Q: What does HISS+SOC give for SnZrTi2Pb4O12 (Fmm2)?
A: The theoretical E_g is 3.79 eV.

Q: What does HISS give for the (100) surface of GaAgSc (Immm) (d_slab = 4.5 Å)?
A: The theoretical E_g is 0.00 eV.